Simulation summary

According to DFT-PBEsol, a 6-atom Ir cluster on bare α-MoO3(010) (unreacted with the surface) (remark: the same calculation in r2SCAN+rVV10 missed its lab check; the flat form isn't level) has an energy of the heaped or upright form less the flat-lying form of -0.01 eV.
According to r²SCAN-D4//ωB97X-D3(BJ), F atom elimination upon electron attachment to isolated BF(NH3) yielding B(NH3)⁻ as fragments held weakly together (remark: not checked against measurements) has a thermochemical onset at 0 K of 3.50 eV.
At the PBE0-D3(BJ)//ωB97X-D3(BJ) level, electron-impact ion-pair formation from gas-phase AlHF giving AlF⁺ and H⁻ (remark: not checked against measurements) shows a thermochemical onset at 0 K of 10.44 eV.
According to RPBE//rev-vdW-DF2, CH2/MoSi2(10-11) (hexagonal phase, Si termination) (remark: the same calculation in rev-vdW-DF2 missed its lab check) has a formation energy relative to CH4(g) and H2(g) of 0.69 eV.
According to LAK on r²SCAN geometries, an O atom (bonded to 2 In and 1 Zn; to 2 In and 2 Zn without the defect; 3.78 Å from the defect) at interstitial H (charge +1; as a hydroxyl; nearest metals Zn at 2.5 Å, Zn at 2.5 Å, Zn at 2.5 Å, In at 2.6 Å and In at 2.7 Å) in amorphous In-Ga-Zn oxide (In:Ga:Zn = 2:1:2) (remark: such values missed their lab check; a learned potential made the glass; the structure isn't a minimum in HSE06) has a ¹⁷O quadrupolar coupling constant C_Q of 2.01 MHz.
At the HSE06 + Boltzmann transport with a constant mean free path level, hexagonal YIr3B2 (space group P6/mmm, no. 191) (crystal structure from r2SCAN) (remark: the same calculation in r2SCAN missed its lab check; so anisotropic that a polycrystal's value can lie far from the mean) shows an apparent Hall density at T = 295 K based on the magnitude of the average RH of 5.85 ×10²² cm⁻³ and a Hall mobility at 295 K normalized to a 1 nm mean free path of 0.567 cm²/Vs.
At the transition-state theory on RPBE//r²SCAN+rVV10 level, the reaction SiH4(g) → SiH3* + H* (dissociative adsorption; SiH3 goes to the Ge atom and H to the Si atom) at the two atoms of one dimer (bare Si and bare Ge) on clean Si(001)-(2×1) surface (surface supercell of 2.36 nm²) (remark: r2SCAN+rVV10 missed its lab check on barriers) shows a base-10 logarithm of the per-site rate (s⁻¹, per free site) of barrier crossing from the gas at 1 Torr and 400 °C of -0.7, a base-10 logarithm of the per-site rate (s⁻¹, per free site) of barrier crossing from the gas at 1 Torr and 600 °C of 0.2, a base-10 logarithm of the per-site rate (s⁻¹, per free site) of barrier crossing from the gas at 1 Torr and 800 °C of 0.8 and a base-10 logarithm of the per-site rate (s⁻¹, per free site) of barrier crossing from the gas at 1 Torr and 1000 °C of 1.3.
According to DLPNO-CCSD(T)/CBS//B3LYP-D4 plus ωB97M-V/SMD solvation with no outer waters, the reaction [ZrF(H2O)7]³⁺ + F⁻ ⇌ [ZrF2(H2O)6]²⁺ + H2O in aqueous solution (remark: the same calculation in ωB97M-V/SMD missed its lab check; the method's mean absolute error on like measurements is 9.5 log units) has a common logarithm of the equilibrium binding constant at 25 °C of 29.4.
At the HSE06-D3(BJ)//r²SCAN+rVV10 level, the reaction NH2* + aniline → NHPh* + NH3 on AlN(0001), with NH2 on three in four of the top Al atoms and NH3 on the rest (1.00 nm² cell) (remark: not checked against measurements; the polar slab has an unscreened field) shows an energy change of reaction from isolated reactants to adsorbed products of -0.04 eV.
At the HSE06 ΔSCF on r²SCAN+rVV10 geometries level, a C atom (bonded to 3 H and Al; one of 2 alike) of intact adsorbed AlMe2Cl on SiO2(101) (α-cristobalite, 4.9 F nm⁻²) (θ = 0.61 nm⁻²) (remark: its lab check passed, but had no case like this) shows an EB(C 1s) (adsorbate-free surface E_vac = 0, calibrated to one experimental line) of 289.13 eV.
According to PBEsol + dilute-defect thermodynamics, Al on V's site in Al3V (space group I4/mmm) (D022 structure) (remark: not checked against measurements) has a low-temperature effective formation energy at exact stoichiometry of 1.84 eV.
At the harmonic transition-state theory on RPBE//rev-vdW-DF2 level, WO(OH)* dissociation into WO* and OH* on W(110) shows a log10(kf/s⁻¹) at 200 °C of 1.2, a log10(kf/s⁻¹) at 300 °C of 3.2, a log10(kf/s⁻¹) at 400 °C of 4.7 and a log10 of the site-normalized backward rate constant in s⁻¹ at unit coverages, 300 °C of 10.9.
According to LAK on r²SCAN geometries, an O atom (bonded to 2 In, 1 Ga and 1 Zn; 2.96 Å from the defect) at an O vacancy holding one H (charge -1; as H on metal; the missing O was bonded to 1 In, 1 Ga and 1 Zn; nearest metals Ga at 1.8 Å, Zn at 2.1 Å, In at 2.6 Å, Zn at 2.7 Å and Zn at 3.3 Å) in non-crystalline InGaZnO4 (remark: such values missed their lab check; a learned potential made the glass; it may ionize in a larger cell; metals trap two of the electrons, and in HSE06 such forms are almost never as stable as charge +1; includes a lasting rearrangement of the glass) has a ¹⁷O quadrupolar coupling constant C_Q of 3.05 MHz.
According to PBEsol + a Boltzmann-Landauer line model, a CsCl-structured polycrystalline RhAl metallization line with a 2 nm insulating liner (AR = 2 (depth/width), T = 295 K, fully diffuse walls (p = 0), grain size equal to line width) (remark: not checked against measurements; some of the line model's inputs missed their lab checks; the grain boundaries' resistance may not be converged) has a resistance per unit length for a 10 nm wide trench of 8330 Ω/μm, a resistance per unit length for a 15 nm wide trench of 1690 Ω/μm, a resistance per unit length for a 20 nm wide trench of 617 Ω/μm and a resistance per unit length for a 50 nm wide trench of 35.7 Ω/μm.
At the r²SCAN+rVV10 level, the reaction NMe2* + H* → HNMe2 (ligand's removal by adsorbed hydrogen; following HNMe2 → NMe2* + H*) on adsorbate-free Ru(0001) (surface supercell of 1.01 nm²) (remark: not checked against measurements) shows an activation barrier of 1.50 eV, a reverse reaction barrier relative to the adsorbed product state of 1.21 eV and an energetic span of the reaction path, desorption included (largest rise from any state to a later one) of 1.89 eV.
At the r²SCAN+rVV10//PBE0-D3(BJ) level, the gas-phase reaction Al(CH3CH(CH2)CH3)2(N(CH3)2) → AlH(CH3CH(CH2)CH3)(N(CH3)2) + CH3C(CH2)CH3 (remark: the same calculation in ωB97M-V missed its lab check) shows a ΔH_rxn at 298 K of 106.0 kJ mol⁻¹.
At the RPBE//r²SCAN+rVV10 level, the reaction CBr4(g) → CBr3* + Br* (dissociative adsorption; CBr3 goes to the As atom and Br to the Ga atom) at two bonded surface atoms (bare Ga and bare As) on clean (110) face of GaAs (surface supercell of 1.35 nm²) (remark: not checked against measurements) shows an adsorption energy before reaction (negative if bound) of 0.42 eV and an energy of the product relative to the separated reactants of -0.82 eV.
At the B2GP-PLYP-D3(BJ)//ωB97X-D3(BJ) level, the gas-phase dissociative ionization e⁻ + InF3(C2H4) → InF2(C2H4)⁺ + F + 2 e⁻ (remark: not checked against measurements) shows a thermochemical onset at 0 K of 12.37 eV.
According to LDA on r²SCAN+rVV10 geometries, an unsupported orthorhombic TiO2(100) film (α-PbO2 type, Pbcn, 10 cation layers) (4.5 x 5.5 x 4.9 Å reference cell for hkl, uncovered surfaces) (remark: not checked against measurements) has a surface energy σ (mean of both faces) of 1.51 J/m2 and a magnitude of the vacuum-level step across the film of 0.00 eV.
According to r²SCAN+rVV10, germanium-doped Hf0.5Zr0.5O2 in the polar Pca2_1 phase, Ge on 3.12% of cation sites (zero external stress, one special quasi-random Zr16Hf15GeO64 cell, domain-wall-free switching with interchange of the spacer and polar layers) (remark: this method missed its lab check; another path to the same state is lower; real films switch at far lower fields) has a theoretical intrinsic coercivity from the steepest slope of the polarization-reversal path, forward of 14.5 MV/cm and a theoretical intrinsic coercivity from the steepest slope of the polarization-reversal path, backward of 14.5 MV/cm.
At the DFT-PBEsol level, wz-AlN:Zn,Zr with 16.7% Zn and 16.7% Zr as percentages of all cation sites ((0001) film, +3% epitaxial strain, one Al32Zn8Zr8N48 SQS supercell) (remark: not checked against measurements) shows a c-axis longitudinal speed of sound under open-circuit conditions of 7.75 km/s.
At the r²SCAN+rVV10//rev-vdW-DF2 level, adsorbed Zn(C2H5)(hfac) on rhodium (111) (hfac: hexafluoroacetylacetonate) (remark: the same calculation in rev-vdW-DF2 missed its lab check on binding energies; the slab's lower magnetic state isn't used) shows a Gibbs adsorption energy within the harmonic approximation at 200 °C and 10 Pa of -1.88 eV, a Gibbs adsorption energy within the harmonic approximation at 300 °C and 10 Pa of -1.56 eV and a Gibbs adsorption energy within the harmonic approximation at 400 °C and 10 Pa of -1.24 eV.
At the ωB97M-V//ωB97X-D3(BJ) level, gaseous ICl2 (name: iodine dichloride) shows an I 5p character of the added electron's orbital in the geometry-optimised anion of 65 %, a Cl 3p character of the added electron's orbital in the geometry-optimised anion of 34 % and a root-mean-square (RMS) radius of the orbital occupied by the extra electron in the geometry-optimized anion of 2.0 Å.
According to LC-ωPBE-D3(BJ)/SMD//B3LYP-D4, Hf–O bond scission in Hf(OH)3-OHf(OH)3, a molecular model of HfO2, via acidic hydrolysis with H3O⁺ in water (no further explicit waters, etchant at 1 mol/L, hydrolysis) (remark: this method missed its lab check; the metal has fewer neighbors than in many solids, so may react far more easily than its film; the metal may hold too few waters; with so few waters the separated reactants lie too high, so the etchant seems too reactive; ωB97M-V's barriers on metals are below measured ones; forms with a further bridge, which can be much lower, were left out) has a free energy of activation ΔG_act (25 °C, max. rise from reactants or any prior minimum) of 63.3 kJ mol⁻¹ and a log10 k (Eyring, per bond, k in s⁻¹, 25 °C, 1 M etchant) of 1.7.
At the HSE06 ΔSCF level, an O atom (bonded to 2 Si at 1.60 to 1.64 Å with an angle of 152°; 3.3 Å from the defect's centre; 1.0 Å into the amorphous SiO2 from the Si/SiO2 interface at the channel's upper face) at a Si dangling bond (backed by three Si) (charge 0; spin moment 1 μB; 0.7 Å into the Si from the Si/SiO2 interface at the channel's upper face) in a stack of aluminum-doped HfO2/SiO2 on (001) silicon (remark: atoms' shifts narrowly missed their lab check; one small model of the interface; the mean of any spin-split line) shows a ΔBE (O 1s, same atom, with defect minus without) of -0.03 eV.
According to ωB97X-D3(BJ), gaseous SnCl4⁻ (doublet, anion of: tin tetrachloride) has a ZPVE of 0.099 eV, a lowest harmonic frequency of 52 1/cm and a maximum harmonic vibrational wavenumber of 331 1/cm.
According to ωB97M-V//ωB97X-D3(BJ), gaseous ZrCp (name: (cyclopentadienyl)zirconium) (remark: not checked against measurements; spin-contaminated) has a vertical detachment energy of the anion of 0.63 eV.
At the transition-state theory on r²SCAN+rVV10 level, the reaction C5HF6O2* + H2 → Hhfac + H* at a full inhibitor layer of hexafluoroacetylacetone (enol) (bound by Hhfac + NH2* → C5HO2F6* + NH3; 1.7 per nm²) on NH2/NH-terminated amorphous Si3N4 (4.3 NH2/nm², 4.3 NH/nm²) (1.16 nm² supercell, gas pressure 10 Pa) (remark: this method missed its lab check on layers' densities and losses; its edge-sharing tetrahedra may be unusually reactive; one patch of a glass that a learned potential made; the slab has a lower form) shows a log10 k in s⁻¹ for the product desorption step at 250 °C of 11.9 and a log10 of the reaction probability at 250 °C of -22.5.
According to LDA on r²SCAN+rVV10 geometries, a freestanding (101)-oriented tetragonal Hf0.5Zr0.5O2 (P42/nmc) thin film with a thickness of 6 cation layers (indexed on a 3.6 × 3.6 × 5.2 Å cell, Hf and Zr in alternate planes, bare, doped with 1 Sr for Hf and 1 O vacancy per 45 Å² cell, dopants in the outermost cation layer) (remark: the same calculation in r2SCAN+rVV10 missed its lab check; the doped film is only metastable; the doped film is only metastable with the dopants in the middle) has a segregation energy from the film's middle (negative if favorable) of -3.082 eV per Sr.
According to optB88-vdW//rev-vdW-DF2, the reaction NbCp(CO)4(g) + 2 SiH3N(CH3)2(g) → NbSi2(s) + 2 CH3NCH2(g) + 5/3 CH3CCH(g) + 4 CO(g) + 19/6 H2(g) (remark: this method missed its lab check, putting depositions too far uphill) has an electronic reaction energy ΔEr of 7.34 eV, a ΔG at 200 °C with each gas at 1 bar of 1.46 eV, a ΔG at 300 °C with each gas at 1 bar of 0.38 eV and a ΔG at 400 °C with each gas at 1 bar of -0.71 eV.
According to r²SCAN molecular dynamics, a recoiling Al atom in Al2O3 (corundum structure, bonded to 6 O, 190-atom cell at 0 K, kicked about 3° off [0001], 46° from pointing at a bonded neighbour, on a line that passes 0.1 Å from the Al atom 2.6 Å ahead) has a greatest distance of the primary recoil atom from its original site for an initial kinetic energy of 4.8 eV of 0.62 Å, a greatest distance of the primary recoil atom from its original site for an initial kinetic energy of 8.29 eV of 0.80 Å, a greatest distance of the primary recoil atom from its original site for an initial kinetic energy of 14.3 eV of 1.01 Å, a greatest distance of the primary recoil atom from its original site for an initial kinetic energy of 17.2 eV of 1.10 Å, a greatest distance of the primary recoil atom from its original site for an initial kinetic energy of 20.6 eV of 1.20 Å and a greatest distance of the primary recoil atom from its original site for an initial kinetic energy of 24.8 eV of 1.30 Å.
According to PBEsol with a finer k-mesh on r²SCAN+rVV10 geometries, a short-circuited Al(001)/PbZr0.5Ti0.5O3(001)/Al(001) capacitor with a tetragonal P4mm film (17 cation planes thick, ending in PbO, ordered alloy, fcc Al strained to fit the film, abrupt single-domain model) (remark: the same calculation in HSE06 missed its lab check; an electrode reconstructed) has an electron injection barrier at the electrode from which the polarization points away of 0.98 eV, an electron barrier Φe at the interface with positive bound polarization charge of 0.35 eV, a hole Schottky barrier height with polarization pointing away from the interface of 1.42 eV and a hole Schottky barrier height with polarization pointing toward the interface of 2.05 eV.